At the transition-state theory on optB88-vdW//r²SCAN+rVV10 level, the reaction [C5H7O2]* + MoOCl4 → Cl* + [C5H7O2]MoOCl3* at a full inhibitor layer of acetylacetone (enol) (bound by Hacac → C5H7O2* + ½ H2; 2.7 per nm²) on clean tungsten (110) surface (1.48 nm² cell, gas at 10 Pa) (remark: not checked against measurements; each molecule is taken to wait as the bound ion; from a constrained structure, not a true saddle; other bonds change too; the adsorbed precursor is ionized, so this holds only at about one per cell; the product can fall back, so it assumes a further step that takes 1 s; the top may be a constrained point on the way into the layer; with estimated vibrations) shows a log10 of the site-normalised net rate (s⁻¹) at 250 °C, parallel reactions not considered of -6.4, a log10 of the site-normalised net rate (s⁻¹) at 400 °C, parallel reactions not considered of -6.2 and a log10 of the site-normalised net rate (s⁻¹) at 550 °C, parallel reactions not considered of -7.6.